First-principles data

| compound | space group | theory | rms displacement at 298 K (Ag, a) [Å] | rms displacement at 298 K (Ag, b) [Å] | rms displacement at 298 K (Ag, c) [Å] | rms displacement at 298 K (Pd, a) [Å] | rms displacement at 298 K (Pd, b) [Å] | rms displacement at 298 K (Pd, c) [Å] |
|---|---|---|---|---|---|---|---|---|
| Ag2PdPt3S8 | P2/m | DFT-r2SCAN | 0.125 | 0.112 | 0.117 | 0.072 | 0.074 | 0.077 |